Q: What does HSE06 give for Na4BaAs2 [R-3m, #166]?
A: The computed band-gap energy is 1.2 eV.

Q: What does PBEsol+DMFT give for Hf2VS6 [R-3] (+3% biaxial strain in the (0001) plane)?
A: The computed band-gap energy is 0.0 eV.

Task: estimate the r2SCAN result for RuPt2PdSi4 [Pm, #6].
Answer: computed band-gap energy 0.0 eV

Task: estimate the r2SCAN result for CaCd2AsSb [P3m1, #156] (lattice fixed to that of CaMg2AsSb).
Answer: computed band-gap energy 0.3 eV

Task: estimate the r2SCANh result for Cd8SeS3Te4 [C2, #5].
Answer: computed band-gap energy 1.6 eV

Q: What does r2SCAN give for FeCo2Pd [P3m1, #156]?
A: The computed band-gap energy is 0.0 eV.

Task: estimate the HSE06 result for Mg2Pb3S3Se2 [Imm2, #44] (at p = 8 GPa).
Answer: computed band-gap energy 0.7 eV

Q: What does DD-PBE0 give for Mg2ScSbO6 [R3, #146]?
A: The computed band-gap energy is 6.4 eV.

Task: estimate the rVV10 result for Ti2NbMoSe8 [Cm, #8] (+1.5% (100) biaxial strain, out-of-plane dimension fixed).
Answer: computed band-gap energy 0.0 eV

Q: What does PBEsol give for Na2BePbP2 [P3m1, #156] (-3% (0001) biaxial strain, out-of-plane dimension fixed)?
A: The computed band-gap energy is 0.0 eV.

Task: estimate the DD-RSH-CAM result for Mg8SeTe7 [Fmm2, #42] (ε_biax = +1.5% in the (100) plane).
Answer: computed band-gap energy 3.3 eV

Q: What does LDA give for Ca4TeSF4 [Cmmm, #65] (ε_[010] = +1.2%, uniaxial)?
A: The computed band-gap energy is 2.3 eV.

Q: What does HSE06 give for Li2PdAl [F-43m, #216]?
A: The computed band-gap energy is 0.0 eV.

Task: estimate the LDA result for Te2Se [R3m, #160] (ε_biax = -2.4% in the (0001) plane).
Answer: computed band-gap energy 0.4 eV

Q: What does r2SCAN+rVV10 give for Sn2WSe4Te2 [P3m1, #156]?
A: The computed band-gap energy is 0.0 eV.

Task: estimate the GW (G0W0@r2SCAN) result for BaSrLaNbO6 [Cm].
Answer: computed band-gap energy 4.8 eV